crystal & space group & system & functional & remark & result \\
\hline
Ta2WVS8 & Pmm2, orthorhombic & Te substitutional on S (Te_S) (next to 1 Ta and 2 V), 1 in every 16 substituted & HSE06+D3(BJ) & - & net spin moment of the cell 4 μB; largest spin moment on one atom 1.579 μB \\
Au2Cu3 & R-3m & (0001) surface, 3.6 Å film & HSE12 & doubtful: the k-mesh, or the interpolation on it, may be too coarse & density of states within about 0.2 eV of the Fermi level 0.389 states/eV per atom \\
Cs2NiH4 & I4/mmm, tetragonal & (100) facet, 6.1 Å thick film & r2SCAN & - & ionization potential 2.80 eV \\
CoNiAuCuN & Pmmm, orthorhombic & - & LDA & doubtful: it includes the strain energy of another functional's geometry & energy of mixing from Ni2AuCuN and Co2AuCuN in the P4/mmm structure 8.964 meV/atom \\
SrCF & C2/m, monoclinic & B substitutional on C (B_C), 1 in every 8 substituted & r2SCAN & - & net spin moment of the cell 1 μB; largest spin moment on one atom 0.192 μB \\
Y2FeAl6 & Fm-3m, cubic & - & PBEsol & doubtful & net magnetic moment 0.04 μB per atom \\
PdNb2S6 & C2/m, monoclinic & Mo substitutional on Nb (Mo_Nb), 1 in every 6 substituted & r2SCAN & doubtful: it includes the strain energy of another functional's geometry & substitution energy 1.77 eV \\
Sc4AsSb3 & Cmmm, orthorhombic & neutral H in an interstitial position (H_i), 32-atom supercell & LDA & doubtful: the average over energy may be far from the value at the Fermi level itself, and can even change the other way & density of states within about 0.4 eV of the Fermi level 0.243 states/eV per atom \\